formula & symmetry & method & mean bond length between the Co site and its 4 nearest neighbours [angstrom] \\
\hline
Co$_2$Nb$_3$Si$_4$Ta & Cm & DFT (r2SCAN) & 2.228 \\